DFT results

We ran rev-vdW-DF2 on Ir(CH₂CHCH₂)₃(ads) on Ir(111) and found that its shortest C–Ir bond length between adsorbate and surface is 2.14 Å, its shortest H–Ir bond length between adsorbate and surface is 1.92 Å, its r_max(Ir–C), adsorbate-internal bonds is 2.19 Å, its longest C–C bond in the adsorbed species is 1.49 Å and its d_C–H of the adsorbed species is 1.18 Å.